First-principles data

[GAM] hafnium zirconium titanium selenide (HfZrTi2Se8), sheet: electron affinity = 5.17 eV
[TASK] Ti2GeO6 [P42/mnm], (001) surface, 13.2 Å film: electron affinity = 3.71 eV
[MS1] BiSiTe3 [R-3], sheet, N = 2 layers: electron affinity = 3.86 eV
[r²SCAN] Pb2S2SeSn(10-10) surface [P-3m1], film thickness 10.9 Å: electron affinity = 3.92 eV
[BEEF-vdW] gallium aluminum selenide (GaAlSe3), substitutional tin impurity at the gallium site (Sn(Ga)) in a sheet, substituted fraction x = 1/6: electron affinity = 5.58 eV
[HSE06] barium thallium antimonide (BaTlSb) [P6_3mc], (10-10) surface, film thickness 4.2 Å: electron affinity = 2.86 eV
[mBEEF] sodium magnesium copper fluoride (NaMgCuF6) [P312], (11-20) surface, film thickness 10.3 Å (remark: doubtful: the run may have ended in a false, metastable or unconverged electronic or spin state): electron affinity = 7.82 eV
[HSE12] stannite Cu2HgSiTe4(100) surface [I-42m], film thickness 9.1 Å: electron affinity = 4.70 eV
[r²SCAN] Ga3N2P(10-10) surface [P31m], film thickness 10.2 Å: electron affinity = 4.22 eV
[r²SCAN] GeO6SiSn(11-20) surface [P312], film thickness 9.6 Å: electron affinity = 5.91 eV
[HISS+SOC] Bi5S4SbTe5 [Cm], sheet, 1 monolayer: electron affinity = 5.43 eV
[HISS+SOC] AgAsO4Zn(100) surface [I-4], film thickness 12.4 Å: electron affinity = 4.69 eV